Calculated properties

Compound & System & Functional & Remark & Result \\
\hline
Co_Si substitution at the Σ11 (113)[1$\bar{1}$0] STGB in CaF2-type CoSi$_2$ & boundary loaded with 1.07 solute atoms per nm² & PBEsol & not checked against measurements & segregation energy at the most favourable site relative to the corresponding bulk CoSi$_2$ site, negative if bound -1.23 eV \\
hydrolytic cleavage by liquid water of the Si–O bond in Si(OSiH$_3$)$_2$(NH$_2$)-OSiH$_3$ (a molecular model of SiO_xN_y) & pure water, 3 explicit water molecules added, via the associative pathway & ωB97M-V/C-PCM//B3LYP-D4 & this method missed its lab check & Gibbs free energy of the reactant complex relative to the separated reactants at 25 °C 29.8 kJ mol⁻¹; free energy of TS1 with respect to the isolated reactants at 25 °C (Si–O formation with 3 H transfers) 91.4 kJ mol⁻¹; Gibbs energy of the addition intermediate at 25 °C measured from the isolated reactants -1.7 kJ mol⁻¹; Gibbs free energy of TS2 (Si–O bond cleavage with H transfer) relative to the separated reactants at 25 °C 73.9 kJ mol⁻¹; ΔG(separated reactants → product complex) at 25 °C 12.9 kJ mol⁻¹ \\